DFT results

Formula	System	Method	Remark	Result
solid Hf(C12H20N)(C7H7) (C12H20N has SMILES CC(C)(C)c1ccc(C(C)(C)C)[n-]1, C7H7 has SMILES C1=CC=C[CH-]C=C1)	molecular crystal, space group P21/c, 4 formula units per primitive cell, hypothetical packing copied from the Zr analogue	r2SCAN+rVV10//rev-vdW-DF2	the same calculation in rev-vdW-DF2 missed its lab check on differences between like compounds	E_sub (no ZPE or thermal corrections) 127.1 kJ/mol; approximate solid-to-gas enthalpy change at 298 K (static energy change − 2RT) 122.2 kJ/mol
sublimation Ga2(C2H6NO)2(Me)4(s) → Ga2(C2H6NO)2(Me)4(g) (C2H6NO has SMILES CN(C)[O-])	molecular crystal, space group P21/c, 2 formula units per primitive cell	rev-vdW-DF2	this method missed its lab check on differences between like compounds; this functional's sublimation energies depend on the pseudopotentials	E_sub (no ZPE or thermal corrections) 104.4 kJ/mol; solid-to-gas enthalpy change at 298 K 99.3 kJ/mol; energy cost of breaking up the lattice into free molecules without geometry relaxation 108.8 kJ/mol; ΔE_intra (crystal conformation → relaxed gas-phase conformation) -4.4 kJ/mol